{"compound": "clean InAs(110) surface", "system": "etch step *InCl + HCl(g) → *InCl-Cl + H (on 1 As), where Cl is shared with In (HCl splitting its H-Cl bond; once the site has reacted with 1 HCl), simulation cell of 1.57 nm²", "method": "HSE06-D3(BJ)//r2SCAN+rVV10", "remark": "not checked against measurements", "adsorption energy E_ads before reaction (negative = exothermic) [eV]": -0.72, "E_rxn (product minus isolated reactants) [eV]": -0.33}
{"compound": "bilayer of α-In2Se3-type Al2Te3 (fourfold side down) on α-In2Se3-type Al2Te3 (fourfold side up) in AcBbA BaAcB stacking", "system": "registry given bottom first, anions in caps", "method": "r2SCAN+rVV10", "remark": "not checked against measurements", "vertical separation between the closest atomic planes of neighboring layers [Å]": 3.618, "frequency of the shearing vibration between rigid layers [cm⁻¹]": 10.7, "layer-breathing mode (LBM) frequency for rigid layers [cm⁻¹]": 20.7}
{"compound": "4H-SiC", "system": "substitutional N on the C site adjacent to a C antisite on the Si site, 4H polytype, charge -1, Cs symmetry, atom: the defect's N, with 3 Si as neighbours", "method": "RPBE at r2SCAN's lattice", "highest local vibrational mode (LVM) frequency with only this atom allowed to move [cm⁻¹]": 751}
{"compound": "TiSi2", "space_group": "Cmcm", "system": "vacancy-assisted Zn migration, on the Si site, paired with a V_Si, axes a < c < b", "method": "r2SCAN", "net atomic charge of Zn from Bader analysis, lowest-energy state [e]": -0.15, "local magnetic moment on Zn in the most stable configuration [μ_B]": 0, "relaxation volume in the lowest-energy state [Å^3]": -2.1, "shortest Zn-Si distance in the lowest-energy state [Å]": 2.50, "shortest Zn-Ti distance in the lowest-energy state [Å]": 2.71}
{"compound": "GaN", "system": "interstitial F atom adjacent to substitutional Li on the Ga site, charge -1, atom: Li with 1 F at 1.75 Å, 3 N at 1.95 to 2.03 Å and 3 Ga at 2.66 to 2.72 Å, part of the defect", "method": "PBEsol ΔSCF on r2SCAN geometries", "remark": "such values missed their lab check, which had only other elements", "Li 1s binding energy minus that of lithium substituting for gallium in charge state -2 [eV]": 0.87}
{"compound": "Si_db + O (site back-bonded to three Si) near the interface of an Al2O3 film on a Si(001) substrate", "system": "0.9 Å deep in Si, interface 1, top Al2O3/Si(001) interface", "method": "HISS", "remark": "one site in one model; the site was built around H, so may be tight; a lower structure may be missing; the passivant also bonds to other atoms; not checked against measurements", "reaction energy ΔE for passivation with a reservoir of O2 molecules (Fermi level in the middle of the silicon band gap, negative when exothermic) [eV]": -3.85, "energy of passivation by H2O with release of H2 (exothermic if negative), Fermi level at mid-gap of silicon [eV]": -1.09}
{"compound": "polar orthorhombic (Pca21) ZrO2 with Al on 3.12% of the cation sites and V on 3.12% of the cation sites", "system": "stress-free, one quasi-random Zr30AlVO64 cell, single domain, axis 1 the long one and 3 along the polarization as counted from fluorite", "method": "HSE06", "remark": "not checked against measurements", "33 component of the piezoelectric strain tensor d [pm/V]": -1.9, "31 component of the piezoelectric strain tensor d [pm/V]": -8.8, "32 component of the piezoelectric strain tensor d [pm/V]": -1.8, "15 component of the piezoelectric strain tensor d [pm/V]": -10.6, "24 component of the piezoelectric strain tensor d [pm/V]": 11.2, "substrate-clamped piezoelectric response d33,f along c [pm/V]": -4.29}
{"compound": "H-free amorphous silicon oxycarbide with 9 at.% C (Si42C10O64 model)", "system": "reaction Si-C + HBr → Si-Br + H-C of one molecule with one Si-C bond, site: 1.97 Å Si–C bond selected for low product energy, Si coordinated by 3 O and 1 C, leaving C by 4 Si, angles to the bond 100°, 110° and 111°", "method": "r2SCAN+rVV10", "remark": "the glass is a bond-switching model; other bonds change too; the highest of 2 saddles; a higher saddle may lie on the way", "zero-point energy (ZPE) contribution to the transition state energy, referenced to the isolated molecule and the empty glass [eV]": 0.11}
{"compound": "TiZrPb2O6", "space_group": "R3m", "system": "substitutional Re on the Pb site, lattice site of multiplicity 3 and Wyckoff letter a, bonded to 9 O, bond lengths averaging 2.77 Å", "method": "HSE06", "remark": "this charge state isn't settled", "d_min(Re–O), q = +4 [Å]": 1.66, "off-center distance of the Re dopant, charge state +4 [Å]": 1.01, "d_min(Re–O), q = +3 [Å]": 1.65, "off-center distance of the Re dopant, charge state +3 [Å]": 1.03, "d_min(Re–O), q = 0 [Å]": 2.01, "off-center distance of the Re dopant, charge state 0 [Å]": 1.41}
{"compound": "amorphous In-Ga-O with In:Ga = 3:1", "system": "O atom (bonded to 2 In and 1 Ga at 1.83 to 2.17 Å), undefected host, quenched structure no. 6", "method": "r2SCAN with semicore states", "remark": "such values missed their lab check; a learned potential made the glass", "¹⁷O quadrupole coupling C_Q (eQV_zz/h) [MHz]": 4.98}
{"compound": "the reaction CH2CHNH2* → CHCHNH2* + H* on Co/Si-terminated CoSi2(110)", "method": "RPBE//rev-vdW-DF2", "barrier height from the adsorbed reactant to the transition state [eV]": 1.12, "transition-state energy relative to the gas-phase reactant [eV]": 0.48}
{"compound": "clean (111) surface of bixbyite Y2O3", "system": "reaction Y(OCH3)2* + CH3OH(g) → Y(OCH3)3* + H* (on O) at a top Y atom (originally bonded to 5 O), surface area of 1.94 nm² per cell", "method": "RPBE//r2SCAN+rVV10", "remark": "not checked against measurements", "energy of reaction for ligand uptake [eV]": -0.81}
{"compound": "amorphous 2:1:1 indium-gallium-zinc oxide", "system": "O atom (neighbours Ga at 1.93 Å (which has 5 O), Zn at 1.98 Å (4 O), In at 2.25 Å (5 O), In at 2.37 Å (5 O); 2.55 Å from the defect) at an O vacancy (charge 0; the missing O was bonded to 1 In, 1 Ga and 1 Zn; nearest metals Ga at 1.4 Å, In at 1.8 Å, Zn at 2.0 Å, In at 3.6 Å and In at 3.8 Å), 1 eV broadening, energies calibrated against the measured ZnO peak", "method": "r2SCAN with half a core hole", "remark": "not checked against measurements; a learned potential made the glass", "O K-edge XAS peak cross-section (1st of 3 peaks) [Mb]": 1.05, "O K-edge XANES peak height (absolute cross section, 2nd of 3 peaks) [Mb]": 1.01, "peak absorption cross section σ_peak at the oxygen K edge (3rd peak out of 3) [Mb]": 0.70}
{"compound": "SiO2/Si(001) interface (model 2)", "system": "Si dangling bond (backed by three Si, a centre of the Pb family) near the interface, 1.2 Å into the Si from interface 2, total charge 0, reaction: Si-H + NH3 → Si-NH2 + H2", "method": "RPBE", "remark": "one path at one site in one model; the bonds that change differ from those named; the products have a lower arrangement; not checked against measurements", "reverse activation energy [eV]": 0.56, "ΔE_rxn [eV]": 1.28}
{"compound": "a single Pd adatom at an A step (with a square microfacet) of Rh(111)", "method": "transition-state theory on RPBE with PBEsol's prefactor", "remark": "the same calculation in r2SCAN+rVV10 missed its lab check on barriers", "rate constant k(25 °C) per path for terrace hops [s⁻¹]": 2e+10, "rate constant k(100 °C) per path for terrace hops [s⁻¹]": 4.9e+10}
{"compound": "β-Ga2O3", "space_group": "C2/m", "system": "substitutional Mg on the Ga site adjacent to substitutional Fe on the Ga site, charge-state-specific ground-state geometry", "method": "DD-r2SCAN", "remark": "the supercell may bias an open shell's anisotropy; not checked against measurements", "strain derivative of the defect formation energy, dE_f/dε, for biaxial tension in the (001) plane, q = +1, EF at the VBM [meV/%]": 21, "formation energy strain slope, uniaxial tension ∥ [100], q = +1, EF − E_VBM = 0 [meV/%]": 15}